amorphous Si17Te70Se13 / r2SCAN+rVV10 (remark: a learned potential made the glass) / density: 4.90 g/cm³
amorphous LaOxNy (O:N = 79:21) / r2SCAN+rVV10 (remark: a learned potential made the glass; this method failed its lab check; its conductivities tend to be low) / Allen-Feldman thermal conductivity (100 K): 0.429 W/(m K) / Allen-Feldman thermal conductivity (150 K): 0.541 W/(m K) / Allen-Feldman thermal conductivity (200 K): 0.608 W/(m K) / Allen-Feldman thermal conductivity (250 K): 0.650 W/(m K) / Allen-Feldman thermal conductivity (400 K): 0.708 W/(m K) / Allen-Feldman thermal conductivity (500 K): 0.723 W/(m K)
amorphous InGaZnO4, Zn on Ga's site, mean over sites / HSE (remark: this method missed its lab check; a learned potential made the glass) / vertical level above valence band (charge 0 to -1): 2.12 eV / vertical level below conduction band (charge 0 to -1): 0.57 eV
amorphous Zr50Ti33W17 oxide / r2SCAN+rVV10 (remark: a learned potential made the glass) / harmonic heat capacity (100 K): 0.178 J/(g K) / harmonic heat capacity (150 K): 0.278 J/(g K) / harmonic heat capacity (200 K): 0.356 J/(g K) / harmonic heat capacity (250 K): 0.415 J/(g K) / harmonic heat capacity (300 K): 0.458 J/(g K) / harmonic heat capacity (400 K): 0.514 J/(g K)